Simulation summary

formula & space group & method & lattice constant a [Å] & unit-cell edge length c [Å] \\
\hline
Fe$_6$Ge$_2$P & P-62m & PBEsol & 6.299 & 3.031 \\
Zn$_5$HgS$_3$Te$_3$ & P3m1 & r²SCAN & 4.105 & 20.51 \\